Computed values

LDA gives an Y substitutional on Zr in HZO (HfZrO$_{4}$) (No. 119) (20% Y) a calculated gap between filled and empty levels of 0.000 eV.

SevenNet-l3i5 (machine-learned potential) predicts that Al$_{4}$AgCu$_{3}$Sc$_{8}$ (No. 221) (remark: doubtful: the cell and its end members may not have kept one structure) has an energy of mixing from Sc2CuAl and Sc2AgAl in the Fm-3m structure of -0.033 meV/atom.

r²SCAN+D3(BJ) predicts that a two-dimensional (2D) nanosheet of BiSbTe$_{3}$ (No. 12) (2 layers) has an electron affinity of 4.25 eV.

RPBE gives the (100) face of SnGeO$_{4}$ (No. 65) (6.5 Å film) (remark: doubtful: it includes the strain energy of another functional's geometry) a surface energy of 0.60 J/m2.

AM05 gives Ta substituting for Hf in HfVO4 (Cmmm) (1 in 4) a net spin moment of the cell of 5 μB and a largest spin moment on one atom of 1.232 μB.

r²SCAN gives the (100) face of perovskite gadolinium scandate (11.5 Å film) a magnetic moment of 1.40 μB/atom.

WC predicts that Ti$_{3}$CN$_{2}$ (No. 164) has a density of states within about 0.4 eV of the Fermi level of 0.368 states/eV per atom.

GGA-PBEsol gives a neutral Os vacancy in FeSi-type OsSi (P213) (32-atom cell) a mean outward shift of the defect site's first shell of neighbours of -0.183 Å and a largest shift of a host atom of 0.198 Å.

GGA-PBE gives a neutral missing P atom in In$_{2}$PAs (No. 115) (32-atom cell) a mean outward shift of the defect site's first shell of neighbours of -0.208 Å and a largest shift of a host atom of 0.228 Å.

PET-OMat-S (machine-learned potential) gives In substituting for Si (site 2 of 2) in PdNiSi2 (Pmn21) (1 in 16) a substitution energy of 0.68 eV.

GGA-PBEsol predicts that WTiGe$_{2}$Si$_{2}$ (No. 5) has a formation energy of -0.35 eV/atom.

r²SCAN predicts that CuAuCs$_{2}$O$_{2}$ (No. 12) has a calculated band gap of 1.35 eV.

r²SCAN gives Sn$_{3}$VO$_{8}$ (No. 71) a magnetic moment of 0.08 μB/atom.

r²SCAN gives the (100) face of SiGeC$_{2}$ (No. 115) (11.0 Å film, hydrogen-capped) a surface energy relative to the bulk and H2 molecules of -0.203 J/m².

GGA-PBEsol predicts that the (100) face of Ni$_{2}$CaP$_{2}$ (No. 139) (5.8 Å film) has a work function of 3.94 eV.

MACE-MPA-0 (machine-learned potential) predicts that TiGe$_{2}$O$_{6}$ (No. 21) has a highest zone-centre vibration of the computed cell of 913.5 cm⁻¹.

GGA-PBEsol predicts that a (11-20) film of NbN (about 7 Å thick, with V for the outermost Nb) has a spin polarisation near the Fermi level of 14.54 %.

GGA-PBEsol predicts that the (10$\bar{1}$0) face of InSc$_{2}$N$_{3}$ (No. 164) (11.3 Å film) (remark: doubtful: it includes the strain energy of another functional's geometry) has a surface energy of 2.86 J/m2.

GGA-PBE predicts that Sc2InAlN4 (C2/m) has a lattice constant a of 10.35 Å, a lattice constant b of 3.180 Å, a lattice constant c of 5.527 Å, a density of 5.344 g/cm³, a mean distance to the nearest neighbour of 2.176 Å and a β of the conventional cell of 100.6 °.

rev-vdW-DF2 predicts that a two-dimensional (2D) nanosheet of TiMnSe$_{3}$ (No. 160) (2 layers) (remark: not the ground state) has a calculated band gap of 0.00 eV.

PET-MAD-S 1.6+D3(BJ) (machine-learned potential) predicts that Mg$_{2}$GeSiN$_{4}$ (No. 7) has a volume of 11.1 Å³/atom.

MACE-MPA-0 (machine-learned potential) gives the (001) face of MnP-type cobalt arsenide (8.8 Å film) a surface energy of 1.12 J/m2.

GGA-PBEsol predicts that the (100) surface of Ga4AlN5 (I-4) (3.5 Å film) has an ionization potential of 5.34 eV.

MACE-MPA-0 (machine-learned potential) predicts that the (110) face of AlGaSc$_{2}$N$_{4}$ (No. 123) (6.5 Å film) has a surface energy of 0.91 J/m2.